DFT results

With HSE06 + one-dimensional multiphonon theory, we obtain for an Os_Sn center in rutile tin dioxide (P42/mnm) (total magnetic moment 3 μB for q = +1 and 2 μB for q = 0) (remark: other routes probably dominate; such values missed their lab check badly, and real capture can be far faster) a direct multiphonon hole capture cross-section at 300 K, charge state 0 of 5.7e-24 cm², a direct multiphonon hole capture cross-section at 150 K, charge state 0 of 1.4e-24 cm², a direct multiphonon hole capture cross-section at 450 K, charge state 0 of 3.7e-23 cm², a C_p (300 K, direct multiphonon capture, defect charge q = 0 before capture) of 5.7e-17 cm³/s and an activation energy of the hole capture cross section near 300 K for charge state 0 of 0.10 eV.
Calculations on Zn on Al's site next to a vacancy of N in wurtzite AlN (P63mc) (charge -1, spin 1/2, about Cs symmetry, nucleus: N with 4 Al at 1.87 to 1.91 Å, 4.84 Å from the atom with the most spin, mean of 2 alike) with HSE06 yield an atomic p spin population ρ_p (PAW sphere) of 0.019 electrons.
Calculations on N2H4* → NH2NH* + H* on Cp-precovered Rh(111) (1.9 Cp/nm²) (1.57 nm² surface supercell) with r²SCAN+rVV10//rev-vdW-DF2 (remark: the same calculation in rev-vdW-DF2 missed its lab check on clean surfaces' barriers; any barrier to entering the layer is left out; the slab's lower magnetic state isn't used) yield an apparent activation barrier, referenced to the gas-phase reactant of -0.55 eV.
Calculations on cyclo[CH(SiI2)CHCHCHCH]* → Cp(ads) + SiI2* on the Si-terminated (110) surface of Mo5Si3 with r²SCAN+rVV10//rev-vdW-DF2 (remark: the same calculation in rev-vdW-DF2 missed its lab check) yield a forward barrier E_a,fwd, referenced to the adsorbed reactant of 1.00 eV.